Relaxed structures from a DFT study of interstitial H in amorphous In2O3 (in cells of 150 atoms)

They can include metastable forms and reference structures, such as a clean host or a free molecule. Learned potentials proposed many of the starting structures, and made any amorphous part.

A periodic cell (60 In and 90 O atoms), relaxed in r2SCAN:
150
Lattice="12.582 0 0 0 12.582 0 0 0 12.582" pbc="T T T"
O 11.006 3.116 0.06
O 6.107 0.869 0.152
In 6.26 5.731 0.224
In 3.463 7.931 0.224
In 9.459 9.667 0.214
O 3.011 12.187 0.161
O 12.507 10.138 0.339
O 7.74 8.396 0.521
In 4.975 11.472 0.478
In 8.698 3.704 0.581
O 6.491 3.633 0.824
O 11.851 6.225 0.767
In 9.714 6.712 0.822
In 11.635 12.136 0.764
O 4.146 5.962 0.867
O 1.458 4.474 0.958
O 8.6 11.373 1.049
O 1.517 8.053 1.348
O 4.705 9.455 1.376
O 9.212 1.838 1.578
O 2.598 1.916 1.667
In 5.043 2.097 1.652
O 10.175 8.584 1.934
O 12.56 0.859 2.148
In 11.376 2.605 2.057
O 9.252 5.075 2.101
O 6.566 6.298 2.157
In 0.752 6.218 2.318
In 6.502 8.43 2.297
O 4.56 12.497 2.349
In 2.369 0.046 2.459
In 0.11 9.636 2.528
O 1.976 10.602 2.608
O 10.991 11.306 2.569
In 2.115 3.569 2.912
O 12.423 4.187 2.993
In 4.507 5.82 3.038
O 4.314 3.534 3.06
In 8.915 11.032 3.072
O 6.436 1.619 3.305
In 3.575 9.444 3.34
O 6.862 10.298 3.34
O 2.433 5.648 3.401
In 8.609 1.895 3.536
O 12.343 7.767 3.483
O 4.812 7.859 3.563
In 7.969 5.599 3.83
O 8.017 7.768 3.906
In 10.194 8.081 3.961
In 5.809 12.221 4.042
In 11.877 0.097 4.12
O 10.785 2.094 4.051
O 8.319 0.033 4.329
O 1.467 0.279 4.45
O 5.885 5.175 4.492
O 8.11 3.548 4.59
O 12.441 10.547 4.564
In 5.672 3.032 4.683
O 10.071 6.01 4.68
O 3.984 11.019 4.727
In 11.429 4.34 4.836
O 9.419 10.011 4.822
O 1.837 3.178 4.946
O 2.269 8.807 5.099
In 7.234 9.245 5.277
In 0.514 7.629 5.501
In 1.789 10.93 5.473
O 4.749 1.253 5.644
O 0.351 5.597 5.558
O 6.562 11.267 5.898
In 2.454 1.534 5.964
O 11.149 8.258 5.97
O 10.714 12.481 6.08
O 7.932 5.725 6.291
In 11.04 10.346 6.314
In 2.038 4.688 6.366
O 5.657 8.058 6.396
In 8.454 12.32 6.393
In 5.793 5.755 6.485
O 3.669 5.935 6.52
In 9.602 6.915 6.641
O 6.196 3.512 6.717
In 8.408 3.703 6.701
O 10.712 3.693 6.731
In 3.429 7.982 6.794
In 4.614 11.474 6.762
O 8.403 8.604 6.929
O 2.669 12.322 6.948
O 0.423 10.87 7.14
O 8.818 1.643 7.346
In 11.14 1.561 7.466
O 0.669 1.706 7.498
O 3.251 2.963 7.465
O 1.238 7.73 7.522
O 3.561 9.883 7.587
In 5.131 2.024 7.8
O 8.405 11.287 8.147
O 0.891 4.676 8.208
In 6.844 8.22 8.172
O 5.332 12.557 8.361
O 6.172 6.213 8.532
O 10.337 6.542 8.511
O 10.897 9.785 8.544
In 1.237 12.471 8.548
In 0.44 9.385 8.575
In 11.203 4.622 8.704
O 8.735 4.206 8.793
In 1.9 3.032 9.131
O 3.336 7.53 9.085
O 11.622 0.116 9.171
O 6.345 2.307 9.448
O 10.763 2.626 9.389
O 5.863 9.611 9.352
In 8.501 2.188 9.467
In 1.358 6.419 9.506
In 6.744 11.635 9.534
In 3.684 9.558 9.613
In 9.95 11.49 9.621
O 1.683 10.722 9.703
O 2.448 1.126 9.837
In 10.185 8.205 9.826
In 4.607 6.112 9.891
O 8.033 7.663 9.917
In 7.791 5.569 9.96
O 3.007 4.742 10.054
O 0.066 8.139 10.151
O 8.296 0.22 10.294
O 12.12 5.482 10.383
O 9.063 9.988 10.771
In 11.71 1.549 10.923
O 5.984 4.83 10.894
O 0.86 2.907 11.103
In 6.822 8.919 11.274
In 5.995 2.707 11.439
O 8.215 2.534 11.528
O 5.31 7.43 11.524
O 1.981 6.695 11.62
O 3.222 9.611 11.601
O 6.278 10.931 11.553
O 10.375 0.148 11.843
In 1.604 10.934 11.808
O 0.531 0.222 11.926
O 10.531 8.016 11.894
In 2.329 1.49 11.982
O 8.431 5.581 12.046
In 12.429 4.533 12.148
O 3.992 2.843 12.183
In 2.977 4.742 12.183
In 0.13 7.867 12.22
In 8.292 0.529 12.458

A periodic cell (60 In and 90 O atoms), relaxed in r2SCAN:
150
Lattice="12.582 0 0 0 12.582 0 0 0 12.582" pbc="T T T"
O 11.049 3.075 0.049
O 6.118 0.866 0.153
In 6.326 5.818 0.216
In 3.514 7.993 0.2
O 0.155 10.045 0.196
O 3.007 12.227 0.185
In 9.421 9.552 0.373
In 4.97 11.488 0.44
O 7.556 8.439 0.485
In 8.68 3.627 0.591
In 11.613 11.935 0.651
O 6.505 3.654 0.839
O 11.958 6.218 0.751
In 9.838 6.489 0.787
O 1.533 4.54 0.945
O 4.214 6.01 0.869
O 8.379 11.331 1.055
O 1.625 8.056 1.423
O 4.687 9.521 1.402
O 9.216 1.793 1.597
O 1.992 1.883 1.628
In 5.222 2.093 1.678
In 11.371 2.547 2.048
O 9.752 8.146 1.973
O 10.793 10.537 1.961
O 9.311 4.894 2.131
O 6.622 6.263 2.182
O 4.516 0.038 2.322
O 12.07 0.576 2.261
In 0.815 6.228 2.325
In 6.535 8.416 2.342
In 2.363 0.059 2.435
In 0.16 9.619 2.467
O 1.958 10.643 2.736
In 2.068 3.542 2.912
O 12.437 4.167 2.943
O 4.262 3.381 3.034
In 4.516 5.792 3.015
In 8.907 11.047 3.031
In 3.551 9.398 3.313
O 6.502 1.536 3.396
O 2.466 5.604 3.425
O 12.314 7.791 3.443
O 6.849 10.318 3.373
O 4.804 7.83 3.526
In 8.65 1.938 3.558
In 7.974 5.584 3.82
O 7.92 7.743 4.028
In 10.149 8.052 3.955
In 5.74 12.168 3.998
O 10.818 2.242 4.137
O 8.663 0.058 4.329
In 11.855 0.27 4.331
O 1.445 0.362 4.429
O 12.272 10.72 4.426
O 5.84 5.111 4.477
O 8.072 3.553 4.617
In 5.648 2.99 4.711
O 10.047 5.991 4.695
O 3.987 11.011 4.685
In 11.418 4.326 4.811
O 9.413 9.998 4.772
O 1.81 3.195 4.966
O 2.218 8.837 5.057
In 7.231 9.286 5.31
In 1.716 10.959 5.353
O 0.335 5.599 5.515
In 0.488 7.625 5.476
O 4.69 1.258 5.665
O 6.576 11.365 5.865
In 2.449 1.559 5.979
O 11.136 8.267 5.951
O 10.745 12.523 6.196
O 7.91 5.736 6.318
In 10.987 10.351 6.295
In 2.02 4.713 6.363
O 5.652 8.058 6.392
In 8.462 12.375 6.394
In 5.776 5.76 6.462
O 3.657 5.952 6.493
O 6.181 3.513 6.732
In 8.402 3.726 6.721
In 9.591 6.922 6.653
In 4.576 11.521 6.717
O 10.71 3.725 6.772
In 3.412 7.997 6.764
O 8.418 8.633 6.944
O 2.602 12.299 6.891
O 0.391 10.809 7.046
O 8.792 1.676 7.362
In 11.127 1.609 7.541
O 0.662 1.722 7.511
O 3.237 2.98 7.487
O 1.242 7.721 7.475
O 3.6 9.89 7.544
In 5.109 2.051 7.823
O 8.418 11.296 8.125
O 0.902 4.693 8.214
In 6.852 8.191 8.162
O 5.285 12.579 8.334
O 6.157 6.196 8.526
O 10.332 6.56 8.528
In 0.417 9.364 8.529
In 1.208 12.464 8.52
O 10.882 9.789 8.559
In 11.198 4.645 8.732
O 8.72 4.208 8.816
In 1.884 3.022 9.139
O 3.328 7.532 9.05
O 11.628 0.115 9.193
O 5.893 9.624 9.3
O 10.744 2.641 9.434
In 8.479 2.196 9.484
O 6.316 2.312 9.476
In 1.368 6.423 9.506
In 6.726 11.666 9.466
In 3.72 9.559 9.56
O 1.695 10.7 9.621
In 9.938 11.47 9.661
O 2.416 1.1 9.857
In 4.6 6.131 9.892
O 8.032 7.663 9.918
In 10.19 8.214 9.883
In 7.776 5.58 9.959
O 3.024 4.728 10.092
O 0.066 8.113 10.107
O 8.282 0.217 10.259
O 12.146 5.469 10.41
O 5.975 4.847 10.928
O 9.086 9.969 10.871
In 11.685 1.537 10.956
O 0.85 2.893 11.082
In 6.825 9 11.23
O 8.189 2.486 11.544
In 5.968 2.723 11.458
O 5.307 7.463 11.477
O 6.234 11.008 11.469
O 2.043 6.772 11.608
O 3.345 9.697 11.558
In 1.691 10.988 11.701
O 10.34 0.089 11.806
O 10.565 7.986 11.945
O 0.501 0.205 11.951
In 2.276 1.525 12.021
O 8.452 5.531 12.044
In 12.492 4.499 12.165
In 3.062 4.772 12.208
In 0.191 7.885 12.192
O 3.985 2.811 12.321
In 8.266 0.453 12.431

A periodic cell (1 H, 60 In and 90 O atoms, charge +1), relaxed in r2SCAN:
151
Lattice="12.582 0 0 0 12.582 0 0 0 12.582" pbc="T T T"
O 6.038 0.82 0.027
O 10.697 3.957 0.127
In 3.595 7.987 0.123
O 2.99 12.205 0.122
In 6.281 5.732 0.193
In 9.615 9.552 0.244
O 12.549 9.791 0.313
In 4.906 11.401 0.261
In 8.528 3.502 0.454
In 9.987 6.09 0.457
O 7.779 8.549 0.511
O 6.427 3.604 0.776
O 4.234 5.941 0.841
O 12.105 6.3 0.815
In 11.058 0.175 0.932
O 1.582 4.45 0.978
O 9.075 11.504 0.985
O 4.821 9.506 1.285
O 9.394 1.931 1.623
In 5.159 2.04 1.604
O 2.252 7.956 1.746
H 0.625 1.63 1.846
O 2.058 1.702 1.795
O 12.183 1.621 2.027
O 9.236 4.928 2.098
O 6.624 6.324 2.133
In 10.994 3.405 2.175
In 6.555 8.482 2.242
O 4.697 12.502 2.192
O 10.304 9.251 2.263
In 1.03 6.302 2.354
O 1.848 10.634 2.403
In 12.489 9.842 2.528
In 2.657 12.488 2.704
O 11.223 11.773 2.767
O 4.2 3.255 3.023
In 2.077 3.517 2.972
In 4.526 5.965 3.004
O 12.522 4.465 3.067
In 3.349 9.262 3.124
In 9.182 10.966 3.09
O 7.093 10.295 3.225
O 6.458 1.607 3.281
O 12.415 7.767 3.311
In 8.595 1.965 3.513
O 2.573 5.53 3.542
O 4.914 7.978 3.546
In 7.924 5.591 3.82
In 10.319 7.77 3.767
In 6.043 12.108 3.765
O 8.162 7.778 3.874
O 8.372 0.064 4.144
In 11.847 0.663 4.154
O 10.719 2.485 4.178
O 1.32 0.337 4.425
O 5.785 5.148 4.433
O 3.734 11.184 4.434
O 7.958 3.551 4.566
O 10.074 5.86 4.645
O 12.503 10.168 4.635
In 5.603 3.003 4.651
O 1.531 3.228 5.024
In 11.625 4.402 5.002
O 2.352 8.805 5.058
O 9.251 10.376 5.13
In 7.289 9.242 5.252
In 0.482 7.853 5.414
In 1.724 10.933 5.425
O 0.405 5.809 5.637
O 4.566 1.352 5.67
O 6.458 11.3 5.698
O 11.004 8.221 5.772
O 10.824 0.03 5.975
In 2.328 1.619 6.005
O 7.9 5.71 6.213
In 11.05 10.348 6.222
In 8.513 12.232 6.197
In 2.042 4.789 6.375
In 5.773 5.758 6.443
O 5.654 8.064 6.362
In 4.526 11.624 6.498
In 9.579 6.891 6.591
O 6.153 3.536 6.683
In 8.383 3.685 6.654
O 3.68 5.977 6.651
O 10.71 3.746 6.802
In 3.437 8.046 6.764
O 8.354 8.528 6.923
O 2.574 12.356 6.874
O 0.394 10.899 7.119
O 8.799 1.602 7.254
In 11.091 1.608 7.422
O 3.172 3.031 7.497
O 1.225 7.839 7.479
O 3.62 9.976 7.503
O 0.626 1.735 7.56
In 5.059 2.061 7.736
O 8.283 11.173 7.947
O 0.865 4.711 8.227
In 6.789 8.249 8.161
O 5.181 12.554 8.241
O 10.831 9.705 8.363
O 6.121 6.232 8.512
O 10.272 6.491 8.489
In 1.209 12.437 8.507
In 0.376 9.42 8.559
O 8.652 4.163 8.762
In 11.187 4.618 8.755
O 11.567 0.009 9.06
In 1.825 3.039 9.148
O 3.279 7.608 9.108
In 6.659 11.639 9.285
In 8.475 2.149 9.401
O 6.281 2.233 9.377
O 10.746 2.598 9.368
O 5.833 9.628 9.398
In 9.873 11.367 9.365
In 1.326 6.477 9.464
In 3.61 9.68 9.543
In 10.181 8.147 9.799
O 1.587 10.713 9.767
O 2.237 1.114 9.907
In 7.682 5.554 9.875
In 4.54 6.151 9.855
O 8.013 7.668 9.902
O 8.295 0.119 10.024
O 2.92 4.771 10.133
O 12.461 8.122 10.058
O 12.142 5.513 10.42
In 11.79 1.346 10.709
O 9.327 9.95 10.784
O 5.84 4.793 10.865
O 0.723 2.821 11.169
In 5.863 2.657 11.339
In 6.885 8.959 11.257
O 8.03 2.349 11.441
O 5.376 7.438 11.491
O 6.551 11.057 11.519
O 1.966 6.865 11.632
O 3.354 9.778 11.581
O 10.196 0.556 11.738
O 8.294 5.444 11.946
O 10.448 7.789 11.953
In 1.509 10.921 11.954
In 8.06 0.197 12.133
In 2.17 1.44 12.098
In 0.022 4.54 12.143
In 0.108 7.848 12.112
O 0.315 0.139 12.16
In 3.11 4.7 12.224
O 3.91 2.718 12.292

A periodic cell (1 H, 60 In and 90 O atoms, charge +1), relaxed in HSE06:
151
Lattice="12.582 0 0 0 12.582 0 0 0 12.582" pbc="T T T"
O 3.028 12.184 0.036
O 6.096 0.811 0.064
O 10.705 3.985 0.147
In 3.568 7.972 0.116
In 6.277 5.725 0.201
In 9.581 9.541 0.236
O 0.021 9.779 0.323
In 4.933 11.422 0.272
In 8.531 3.519 0.454
In 9.999 6.081 0.461
O 7.739 8.591 0.489
O 6.431 3.603 0.776
O 4.233 5.927 0.834
O 12.12 6.306 0.801
In 11.136 0.124 0.914
O 1.58 4.427 0.967
O 9.115 11.505 0.964
O 4.815 9.519 1.254
In 5.194 2.026 1.618
O 9.36 1.998 1.661
O 2.048 1.667 1.808
O 2.272 7.944 1.762
H 0.614 1.618 1.859
O 12.176 1.609 2.022
O 9.233 4.966 2.099
O 6.608 6.36 2.125
In 10.995 3.392 2.175
In 6.536 8.513 2.223
O 4.698 12.498 2.209
In 1.026 6.295 2.343
O 10.304 9.253 2.255
O 1.852 10.652 2.418
In 12.504 9.83 2.529
O 11.237 11.771 2.766
In 2.667 12.492 2.773
O 4.199 3.193 3.025
In 2.095 3.506 2.97
In 4.528 6.012 3.003
O 12.516 4.452 3.073
In 3.326 9.268 3.122
In 9.203 10.975 3.079
O 7.118 10.308 3.204
O 6.464 1.607 3.318
O 12.413 7.76 3.311
In 8.596 1.987 3.544
O 2.588 5.517 3.476
O 4.907 8.016 3.527
In 7.918 5.606 3.815
In 10.315 7.786 3.769
In 6.081 12.112 3.751
O 8.161 7.787 3.879
O 8.397 0.073 4.139
In 11.84 0.663 4.157
O 10.734 2.487 4.183
O 5.776 5.15 4.416
O 1.299 0.343 4.453
O 3.691 11.194 4.453
O 7.969 3.577 4.579
O 12.505 10.164 4.629
In 5.577 3.006 4.657
O 10.062 5.888 4.655
O 1.626 3.232 5.029
In 11.595 4.434 4.992
O 2.338 8.795 5.056
O 9.258 10.387 5.12
In 7.297 9.249 5.245
In 0.477 7.835 5.415
In 1.711 10.929 5.437
O 0.417 5.792 5.63
O 4.555 1.365 5.695
O 6.446 11.293 5.667
O 11.002 8.22 5.764
O 10.82 0.04 5.98
In 2.332 1.613 6.037
O 7.89 5.722 6.224
In 11.057 10.347 6.204
In 8.528 12.24 6.186
In 2.039 4.777 6.398
In 5.766 5.76 6.434
O 5.65 8.046 6.356
In 4.523 11.623 6.497
O 3.673 5.976 6.601
In 9.559 6.914 6.595
O 6.141 3.54 6.675
In 8.368 3.703 6.665
In 3.43 8.037 6.747
O 10.713 3.765 6.802
O 8.326 8.538 6.923
O 2.57 12.345 6.888
O 0.381 10.896 7.117
O 8.801 1.621 7.252
In 11.086 1.625 7.42
O 3.177 3.009 7.543
O 1.218 7.849 7.471
O 3.644 9.955 7.496
O 0.615 1.729 7.556
In 5.07 2.057 7.741
O 8.279 11.218 7.94
O 0.893 4.715 8.247
In 6.766 8.233 8.155
O 5.226 12.549 8.213
O 10.823 9.698 8.332
O 6.103 6.226 8.518
O 10.254 6.493 8.486
In 0.356 9.41 8.548
In 1.19 12.432 8.503
In 11.186 4.627 8.747
O 8.618 4.162 8.772
O 11.552 0.016 9.072
O 3.271 7.568 9.096
In 1.828 3.036 9.17
In 9.877 11.356 9.327
In 6.668 11.643 9.301
In 8.468 2.148 9.4
O 6.273 2.209 9.394
O 10.749 2.61 9.354
O 5.828 9.621 9.383
In 1.323 6.476 9.491
In 3.596 9.64 9.522
O 1.576 10.696 9.738
In 10.173 8.149 9.8
O 2.182 1.109 9.913
In 7.67 5.561 9.885
In 4.533 6.131 9.87
O 7.994 7.679 9.906
O 8.323 0.114 10.044
O 12.433 8.114 10.046
O 2.928 4.754 10.185
O 12.147 5.491 10.409
In 11.792 1.356 10.702
O 9.418 9.96 10.777
O 5.845 4.788 10.874
O 0.716 2.807 11.196
In 6.82 8.949 11.249
O 8.033 2.37 11.437
In 5.88 2.653 11.351
O 5.35 7.42 11.491
O 3.314 9.717 11.541
O 6.536 11.053 11.494
O 1.932 6.883 11.626
O 10.218 0.68 11.812
In 1.533 10.903 11.919
O 8.288 5.455 11.955
O 10.43 7.781 11.966
O 0.322 0.103 12.141
In 8.11 0.229 12.142
In 2.168 1.413 12.106
In 0.028 4.543 12.139
In 0.087 7.857 12.099
O 3.928 2.675 12.299
In 3.135 4.645 12.258

A periodic cell (60 In and 90 O atoms), relaxed in HSE06:
150
Lattice="12.582 0 0 0 12.582 0 0 0 12.582" pbc="T T T"
O 11.044 3.093 0.07
O 6.132 0.869 0.161
In 6.309 5.802 0.214
In 3.501 7.99 0.194
O 0.168 10.05 0.187
O 3.014 12.219 0.172
In 9.423 9.557 0.368
In 4.968 11.489 0.431
O 7.549 8.491 0.49
In 8.667 3.642 0.589
O 11.956 6.216 0.735
In 11.622 11.943 0.662
O 6.498 3.651 0.827
In 9.84 6.496 0.773
O 1.516 4.515 0.933
O 4.206 6.007 0.861
O 8.431 11.356 1.062
O 1.604 8.048 1.404
O 4.667 9.53 1.393
O 9.192 1.843 1.626
O 2.016 1.859 1.654
In 5.247 2.086 1.686
O 9.759 8.145 1.961
O 10.818 10.528 1.953
In 11.344 2.568 2.063
O 9.285 4.926 2.115
O 6.605 6.272 2.168
O 4.543 0.025 2.316
O 12.017 0.6 2.268
In 0.812 6.22 2.303
In 6.53 8.417 2.333
In 2.406 0.049 2.456
In 0.173 9.614 2.455
O 1.963 10.642 2.732
In 2.076 3.534 2.916
O 4.276 3.366 3.023
O 12.438 4.162 2.963
In 4.518 5.802 3.01
In 8.929 11.043 3.032
In 3.561 9.417 3.32
O 6.497 1.532 3.429
O 2.472 5.593 3.37
O 12.327 7.794 3.441
O 6.869 10.308 3.369
O 4.794 7.841 3.497
In 8.649 1.937 3.587
In 7.969 5.583 3.811
In 10.154 8.037 3.939
O 7.921 7.733 4.017
In 5.765 12.147 3.988
O 10.82 2.256 4.154
O 8.662 0.05 4.331
In 11.873 0.292 4.33
O 1.456 0.365 4.432
O 12.284 10.746 4.42
O 5.835 5.109 4.471
O 8.087 3.566 4.622
In 5.623 2.99 4.716
O 10.047 5.997 4.706
O 3.999 11.027 4.676
In 11.419 4.344 4.826
O 9.43 9.981 4.751
O 1.889 3.206 4.977
O 2.218 8.852 5.061
In 7.241 9.274 5.3
In 1.706 10.962 5.36
O 0.357 5.597 5.516
In 0.488 7.623 5.476
O 4.676 1.278 5.692
O 11.136 8.268 5.937
O 6.58 11.362 5.851
In 2.452 1.556 6
O 10.745 12.524 6.189
O 7.911 5.737 6.334
In 11.012 10.354 6.255
In 2.03 4.712 6.383
O 5.654 8.05 6.383
In 8.462 12.381 6.396
In 5.778 5.768 6.453
O 3.657 5.961 6.478
O 6.178 3.515 6.722
In 8.396 3.733 6.727
In 9.583 6.936 6.653
In 4.578 11.53 6.711
O 10.714 3.732 6.785
In 3.403 7.998 6.767
O 8.395 8.627 6.939
O 2.596 12.285 6.889
O 0.385 10.795 7.047
O 8.791 1.681 7.363
In 11.121 1.604 7.549
O 0.649 1.7 7.505
O 3.238 2.958 7.525
O 1.245 7.742 7.463
O 3.646 9.882 7.549
In 5.119 2.054 7.823
O 8.408 11.317 8.126
O 0.93 4.692 8.226
In 6.836 8.189 8.157
O 5.315 12.579 8.313
O 6.14 6.202 8.527
O 10.324 6.559 8.522
In 0.401 9.357 8.533
In 1.203 12.462 8.521
O 10.877 9.774 8.565
In 11.185 4.642 8.735
O 8.699 4.202 8.828
O 3.322 7.518 9.053
O 11.608 0.11 9.198
In 1.891 3.022 9.162
O 5.896 9.612 9.309
O 10.74 2.636 9.434
In 8.47 2.192 9.491
O 6.309 2.3 9.487
In 1.369 6.414 9.524
In 6.724 11.666 9.474
In 3.717 9.539 9.555
O 1.679 10.699 9.612
In 9.929 11.461 9.643
O 2.382 1.096 9.867
In 4.596 6.13 9.9
O 8.022 7.662 9.912
In 10.172 8.213 9.88
In 7.762 5.583 9.958
O 3.032 4.728 10.118
O 0.084 8.095 10.103
O 8.284 0.212 10.269
O 12.152 5.441 10.397
O 5.976 4.846 10.926
O 9.103 9.974 10.873
In 11.684 1.53 10.955
O 0.839 2.878 11.091
In 6.812 8.992 11.23
O 8.187 2.488 11.549
In 5.963 2.72 11.46
O 5.306 7.455 11.482
O 3.313 9.671 11.535
O 6.21 10.996 11.46
O 2.037 6.762 11.614
In 1.69 10.992 11.689
O 10.351 0.121 11.836
O 10.563 7.988 11.933
O 0.503 0.202 11.961
In 2.268 1.518 12.037
O 8.437 5.545 12.045
In 12.483 4.491 12.158
In 3.055 4.762 12.223
In 0.189 7.889 12.184
O 3.979 2.802 12.312
In 8.285 0.47 12.437

A periodic cell (60 In and 90 O atoms), relaxed in r2SCAN:
150
Lattice="12.582 0 0 0 12.582 0 0 0 12.582" pbc="T T T"
O 3.093 12.17 0.024
O 6.079 0.836 0.129
O 10.687 3.956 0.186
In 6.26 5.713 0.226
In 3.594 7.941 0.182
In 9.618 9.551 0.294
In 4.988 11.415 0.349
O 12.556 9.788 0.355
In 9.997 6.082 0.538
In 8.492 3.542 0.552
O 7.779 8.55 0.563
O 6.379 3.598 0.815
O 4.21 5.92 0.874
O 12.123 6.28 0.852
In 11.265 0.165 1.007
O 1.582 4.388 1.021
O 9.111 11.496 1.041
O 4.829 9.469 1.299
O 9.313 1.923 1.653
In 4.998 2.044 1.668
O 2.188 7.948 1.762
O 2.623 1.704 1.858
O 12.287 1.585 2.147
In 11.058 3.27 2.178
O 9.23 4.93 2.165
O 6.618 6.295 2.167
In 6.539 8.448 2.291
O 10.307 9.229 2.31
O 4.747 12.399 2.268
In 1.013 6.264 2.412
O 1.875 10.628 2.383
In 12.515 9.81 2.571
O 11.271 11.712 2.83
In 2.697 12.45 2.83
In 2.066 3.456 2.981
O 4.28 3.479 3.086
O 12.5 4.445 3.102
In 4.518 5.846 3.051
In 9.214 10.971 3.126
In 3.332 9.218 3.152
O 6.413 1.635 3.307
O 7.117 10.268 3.269
O 12.398 7.737 3.355
O 4.873 7.91 3.547
In 8.569 1.981 3.55
O 2.533 5.507 3.608
In 10.306 7.766 3.815
In 6.123 12.124 3.801
In 7.926 5.586 3.867
O 8.149 7.767 3.927
In 11.901 0.713 4.128
O 8.353 0.069 4.181
O 10.676 2.495 4.229
O 1.35 0.3 4.502
O 5.84 5.196 4.523
O 3.699 11.136 4.506
O 7.943 3.544 4.642
In 5.626 3.031 4.713
O 10.046 5.87 4.704
O 12.553 10.103 4.691
O 1.565 3.186 5.04
In 11.572 4.401 5.011
O 2.359 8.748 5.092
O 9.267 10.39 5.173
In 7.3 9.244 5.289
In 0.475 7.831 5.453
In 1.749 10.896 5.51
O 4.591 1.347 5.705
O 0.369 5.784 5.684
O 6.474 11.294 5.736
O 10.996 8.222 5.816
O 10.849 0.035 5.981
In 2.353 1.596 6.058
In 11.079 10.359 6.246
In 8.536 12.231 6.245
O 7.922 5.703 6.32
In 2.037 4.773 6.367
O 5.661 8.07 6.409
In 5.794 5.768 6.517
In 4.548 11.599 6.542
In 8.394 3.678 6.725
O 3.684 5.946 6.69
In 9.579 6.907 6.659
O 6.162 3.532 6.763
O 10.708 3.739 6.843
In 3.441 8.015 6.797
O 2.607 12.343 6.945
O 8.354 8.551 6.971
O 0.402 10.896 7.171
O 8.818 1.59 7.313
In 11.111 1.595 7.446
O 3.197 3.005 7.538
O 1.215 7.823 7.522
O 3.612 9.951 7.528
O 0.639 1.72 7.587
In 5.081 2.035 7.794
O 8.275 11.213 8.021
O 0.875 4.689 8.245
In 6.792 8.282 8.215
O 5.205 12.526 8.285
O 10.84 9.691 8.394
O 6.143 6.26 8.566
O 10.27 6.486 8.555
In 0.38 9.408 8.609
In 1.227 12.431 8.56
O 8.667 4.15 8.835
In 11.197 4.604 8.787
O 3.287 7.583 9.132
O 11.585 12.578 9.109
In 1.846 3.032 9.183
O 6.316 2.14 9.446
O 10.776 2.579 9.402
In 9.891 11.354 9.406
In 6.678 11.688 9.406
In 8.515 2.135 9.473
In 1.335 6.449 9.496
O 5.827 9.647 9.454
In 3.61 9.657 9.574
O 1.603 10.7 9.796
O 2.228 1.115 9.948
In 7.71 5.569 9.929
In 4.554 6.134 9.89
In 10.203 8.139 9.869
O 8.021 7.69 9.955
O 2.929 4.768 10.135
O 12.481 8.106 10.116
O 8.364 0.115 10.151
O 12.155 5.481 10.448
In 11.838 1.338 10.75
O 9.394 9.941 10.832
O 5.873 4.777 10.875
O 0.751 2.811 11.234
In 6.865 8.95 11.319
In 5.895 2.641 11.402
O 8.071 2.385 11.506
O 5.379 7.41 11.53
O 3.286 9.652 11.598
O 6.58 11.051 11.574
O 1.96 6.788 11.675
O 10.293 0.607 11.878
O 8.295 5.465 12.008
O 10.462 7.775 12.021
In 1.564 10.883 12.006
O 0.405 0.112 12.186
In 2.211 1.423 12.18
O 3.917 2.746 12.234
In 0.011 4.52 12.188
In 3.076 4.701 12.235
In 0.136 7.839 12.174
In 8.16 0.29 12.277
